Ta5Nb2 (I4/mmm), -4.5% biaxial strain in the (001) plane | r²SCAN | energy difference ΔE with respect to the unstrained lattice: 64.08 meV per atom | average of the two in-plane principal stresses (tension taken as positive): -12.37 GPa